First-principles data

Cu3AuAg6 (space group C2) | r²SCAN | N(E) within ~0.2 eV of EF: 0.257 states/eV per atom
BaAu2AlSn (space group P4/nmm), at 1.5 GPa | TM | N(E) within ~0.2 eV of EF: 0.564 states/eV per atom